HSE06 ΔSCF on r2SCAN+rVV10 geometries run on hydroxylated anatase TiO2 (001) facet with 4.7 singly coordinated OH groups per nm², C atom (in C11H19O2Ti; bonded to 3 H and O) of the adsorbed product of the step O-Ti(C5Me5)(OMe)2* + H2O → O-Ti(C5Me5)(OH)(OMe)* + MeOH (earlier: Ti(C5Me5)(OMe)3 binds at O-H and loses OMe as MeOH), adsorbed at a surface density of 0.78 × 10¹⁴ per cm² (remark: its lab check passed, but had no case like this; the real surface's full reconstruction is left out; the product may have lower forms) finished: C 1s core ionization energy (relative to the vacuum level of the surface with no adsorbate, calibrated using one experimental peak) = 291.82 eV
GGA-PBEsol run on clean (0001) surface of ruthenium, band of the symmetric Ru-Si stretch of SiH bonded to three Ru (mixed with the wag of H bonded to Ru and Si; one mode per cell) at the reacting site before the step Cl* + SiH3* → SiH3Cl (earlier: SiH3Cl dissociates at its bond to Cl), A_cell = 1.0 nm² finished: average bond length for the stretching mode = 2.358 angstrom
RPBE run on diffusion of the pair of substitutional S and a vacancy on Si sites along the coincidence interface of C54 TiSi2(001) with N-terminated wurtzite AlN(000-1), 0.1° twist, 4:9 matching of 2D unit cells, 2.5% and 1.9% strain on the AlN side, axes a, b, c in order of increasing length (remark: the same calculation in r2SCAN missed its lab check; an idealized interface) finished: migration barrier E_m, [110] direction = 1.96 eV, migration barrier in the plane, perpendicular to [110] = 1.96 eV, lowest-direction migration energy relative to bulk = 1.08 eV, migration barrier in the easiest direction minus the bulk's, plus the segregation energy = -0.80 eV
rev-vdW-DF2 run on dissociation of adsorbed CH3CH(CH3)OH into adsorbed CH3C(CH3)OH and H on CO-precovered Mo(110) (10.7 CO per nm²), lateral cell area: 1.12 nm² (remark: this method missed its lab check on clean surfaces' barriers; the barrier may be too high, as the path starts above the reactants' lowest state; the layer rearranges into a higher form than its reference, and a lower one may exist; the barrier may be too low, as DFT didn't follow the whole path) finished: E_a from the adsorbed reactant = 1.40 eV, transition-state level on the energy profile, with the gas-phase reactant as zero = 1.16 eV
HSE06 hybrid DFT run on ordered Hf0.5Zr0.5O2 (space group #7), Ga–C complex (GaHf–CO), polar orthorhombic phase, Hf and Zr in alternate (001) planes, charge 0, spin 1/2, on the O site with 2 Hf and 1 Zr at a mean 2.11 Å, about C1 symmetry, nucleus: Hf with 7 O at 2.09 to 2.29 Å, 3.06 Å from the atom with the most spin (remark: this charge is never the stable one; the isotropic part lacks core polarization) finished: principal component of A(¹⁷⁷Hf) with the smallest absolute value = 21.0 MHz, ¹⁷⁷Hf principal hyperfine coupling constant (middle by magnitude) = 21.1 MHz, ¹⁷⁷Hf HFC principal value A_ii (greatest in magnitude) = 24.6 MHz
r2SCAN meta-GGA run on F-43m AlAs containing 3.4×10²⁰ cm⁻³ of O_As defects (1.56% of As sites), ordered neutral dopants, r2SCAN lattice parameters of the pristine host, site symmetry 3m (remark: not checked against measurements) finished: average relative change in lattice parameter for an unconstrained cell = -0.238 %, linear lattice dilation per unit dopant density = -6.98 Å³, theoretical shift in band-gap energy when only the dopants' lattice strain is included = -0.011 eV
HSE06 on r2SCAN geometries run on BN (space group #216), Ga_B at the perfect screw dislocation, b = 1/2⟨110⟩, ξ ∥ ⟨110⟩, lowest-energy core among those found, 10.2 Å of line per defect (remark: not checked against measurements) finished: stable q (core site, E_F − E_V = E_g/2) = 0.00 e, lowest-formation-energy charge state in the bulk crystal, E_F at midgap = 0.00 e, core-site defect level (0/-1) above bulk E_v = 4.34 eV, core-site defect level (-1/-2) above bulk E_v = 4.43 eV
dielectric-dependent r2SCAN hybrid on r2SCAN geometries run on InP (space group #216), Mg substituting for In at the In core of a 90° Shockley partial, Burgers vector 1/6⟨112⟩, line along ⟨110⟩, glide plane (111), core structure: glide set, with the double-period reconstruction, one defect per 16.7 Å of line (remark: the same calculation in r2SCAN missed its lab check in Si; includes the potential of a charged line, which depends on the cell) finished: E_bind to the dislocation, positive when bound, E_F at 64% of E_g from the valence band maximum, q_core = +1 and q_bulk = -1 = 0.29 eV
r2SCAN meta-GGA run on amorphous Ga-Zn oxide (Ga:Zn = 1:5), O atom (bonded to 4 Zn; 2.81 Å from the defect) at an O vacancy (charge 0; the missing O was bonded to 1 Ga and 3 Zn; nearest metals Zn at 1.5 Å, Zn at 1.6 Å, Zn at 1.6 Å, Ga at 2.6 Å and Zn at 3.2 Å) (remark: such values missed their lab check; a learned potential made the glass) finished: NQCC C_Q for ¹⁷O = 1.28 MHz, asymmetry parameter of the nuclear quadrupole interaction = 0.82
rev-vdW-DF2 run on substitutional Zn at a site 1.8 Å below the Cu(100) surface finished: signed vertical distance of Zn above the clean slab's top atoms = -1.71 angstrom, off-center displacement of Zn = 0.04 angstrom, shortest Zn–Cu distance = 2.54 angstrom, atoms-in-molecules (AIM) charge of zinc = 0.24 e, greatest distance moved by a host atom = 0.07 angstrom
r2SCAN meta-GGA run on VSi2 (space group #180), S bound to the Si vacancy, S adjacent to 5 V and 7 Si, including the cost of creating the vacancy, H2S as S source with H2 as by-product, elemental reservoir for the removed Si (remark: not checked against measurements) finished: heat of solution without zero-point correction = 1.02 eV, ZPE-corrected solution energy = 0.94 eV
HSE06 on r2SCAN geometries run on a-Ga-Zn-O (cation ratio Ga:Zn = 2:1), O atom (bonded to 1 Ga and 2 Zn; 2.96 Å from the defect) at interstitial H (charge -1; as a hydroxyl; nearest metals Ga at 2.5 Å, Zn at 2.6 Å, Ga at 2.7 Å, Zn at 2.7 Å and Zn at 2.9 Å) (remark: such values missed their lab check; a learned potential made the glass; metals trap two of the electrons; includes a lasting rearrangement of the glass) finished: NQCC C_Q for ¹⁷O = 4.99 MHz
DD-r2SCAN run on β-Ga2O3 (space group #12), Sn–Fe complex (SnGa–FeGa), most stable configuration of each charge state (remark: the supercell may bias an open shell's anisotropy; not checked against measurements) finished: strain derivative of the defect formation energy, dE_f/dε, for biaxial tension in the (001) plane, q = +1, E_F at the VBM = -130 meV/%, formation energy change per unit tensile strain under [100] uniaxial stress, q = +1, E_F at the valence band maximum = -24 meV/%
r2SCAN meta-GGA run on cubic Sc2O3 (space group #206), vacancy–N complex (VO–NO), most stable configuration of each charge state (remark: not checked against measurements) finished: lowest diagonal component of the elastic dipole tensor in its principal axes, for charge state -1 and a Fermi level at the valence band edge (positive if it swells the crystal) = 2.9 eV, intermediate principal value of the force dipole tensor (elastic dipole, positive for dilation of the crystal) in the -1 charge state, E_F at the valence band top = 3.4 eV, elastic dipole tensor, max. principal value (q = -1, E_F at VBM, > 0 for expansion) = 5.0 eV
RPBE on rescaled r2SCAN geometries run on additional F atom in a-Ta2N, ensemble average over cells, strongest binding site half occupied when equilibrated with ideal F2 gas (remark: not checked against measurements; a cell of the glass isn't fully settled; a most stable site has a host atom moved to another place, and a lower one may have been missed; a site's energy may be too low, if the glass itself settled; a learned potential made the glass) finished: lg(p_gas/bar) at 25 °C = -104.2, lg(p_gas/bar) at 100 °C = -81.5, lg(p_gas/bar) at 400 °C = -41.5
GGA-PBEsol run on ZrO2:(Mg,Ta) in the polar Pca2₁ phase, on 6.25% and 12.5% of cation sites respectively, stress-free boundary conditions, one quasirandom Zr26Ta4Mg2O64 simulation cell, whole-cell polarization switching that swaps polar and spacer layers (remark: not checked against measurements; the band's highest image may be no saddle; another path to the same state is lower) finished: ferroelectric switching barrier = 43.8 meV per formula unit
r2SCAN+rVV10 run on clean (110) surface of tungsten, surface W atom (bonded to 10 W, and to 2 C and Mg of the adsorbate; 0.2 Å above the adsorbate-free surface's top heavy atom; one of 2 alike) beside intact adsorbed MgCp2, adsorbed at a surface density of 0.88 × 10¹⁴ per cm² (remark: partly dissociated, with a bond stretched by over 18%) finished: shortest W–W bond = 2.72 angstrom, maximum W–W bond length = 3.23 angstrom, shortest W–C bond length to the adsorbate = 2.33 angstrom, maximum W–C bond distance to the adsorbate = 2.47 angstrom, W(surface)-Mg(adsorbate) bond distance = 3.00 angstrom
RPBE//r2SCAN+rVV10 run on (101)-oriented alpha-cristobalite SiO2 with a silanol number of 4.9 OH/nm2 (all single silanols), reaction O-H* + Si(OMe)4 + H2O → O-Si(OMe)3* + MeOH + H2O (first ligand exchange), lateral cell size 1.63 nm² (remark: not checked against measurements) finished: binding energy of both co-adsorbed molecules before reaction, negative if bound = -0.33 eV, final-state energy with the by-product desorbed, referenced to the isolated reactants = -0.08 eV, reaction energy from separated reactants to separated products at the most favorable site found = -0.21 eV, relative energy of the adsorbed product state before desorption (separated reactants = 0) = -0.45 eV, desorption energy of the two gas-phase products = 0.37 eV
r2SCAN-D4/SMD//B3LYP-D4 run on Ge–Si bond cleavage in Ge(OH)F2-SiH3 (a cluster model of SiGe) by OH⁻ in aqueous solution, 3 additional explicit H₂O, etchant at 1 mol L⁻¹, associative reaction path (remark: this method missed its lab check; ωB97M-V's barriers for Ge and SiGe are far above those from measured etch rates) finished: Gibbs free energy barrier at 25 °C (largest rise from the reactants or any preceding minimum) = 145.9 kJ/mol, log10 k (Eyring, per bond, k in s⁻¹, 25 °C, 1 M etchant) = -12.8
ωB97X-D3(BJ) run on gas-phase ligand-exchange TS for SiH2ClCH3 + BH3 → SiH3Cl + BH2CH3, along the singlet reaction coordinate finished: forming B–C bond length = 1.71 angstrom, Mayer bond index for the forming B-C bond = 0.78
rev-vdW-DF2 run on CH3CHC* on Si/Ti-terminated Ti5Si3(0001) (remark: this method missed its lab check; the program warned about an electronic state) finished: energy of formation from CH4(g) and H2(g) = 1.66 eV
r2SCAN meta-GGA run on amorphous indium tin zinc oxide (In:Sn:Zn = 4:1:1 in atomic ratio) with interstitial hydrogen, mean over samples (remark: a learned potential made the glass; not checked against measurements; the RPA puts such levels lower in energy; some of its traps are shallow in r2SCAN, and may ionise in a larger cell) finished: CTL (+1/-1) depth from the CBM, most stable site at each charge = -1.11 eV
RPBE run on a single Ru adatom at a B step (with a triangular microfacet) of Pd(111) (remark: the same calculation in r2SCAN+rVV10 missed its lab check on metal adatoms; the adatom is metastable, as it's lower once it enters or rearranges the surface; the slab's magnetism may be an artefact) finished: E_ads at the step foot (vs. free atom, negative = bound) = -4.328 eV
harmonic transition-state theory on RPBE//rev-vdW-DF2 run on the reaction Al(CH3)3* → Al(CH3)2* + CH3* on Al-terminated Al3Ti(110) precovered with 3.6 N(CH3)2 per nm², 1.4 nm² cell (remark: the layer rearranges into a higher form than its reference, and a lower one may exist; an adsorbed state may be short-lived; the barrier may be far too high, as the top wasn't joined to the reactant; no saddle, as the path falls straight to the products; further bonds break past the saddle) finished: base-10 logarithm of the per-site reverse rate constant in s⁻¹ at 300 °C and unit coverages = 3.1